Calculated properties

Calculations on the adsorbed product of the step Ga-O-H* + HfCl4 → Ga-O-HfCl3* + HCl (earlier: GaMe3 binds at O-H and loses Me as CH4, then H2O replaces the grafted group's Me with OH, releasing CH4 (twice)) on α-cristobalite SiO2(101) surface with 4.9 single silanol groups per nm² (0.61 nm⁻² coverage) with r2SCAN on r2SCAN+rVV10 geometries (remark: the product may have lower forms) yield a shift of the vacuum level by the adsorbate (relative to the adsorbate-free surface) of 0.43 eV.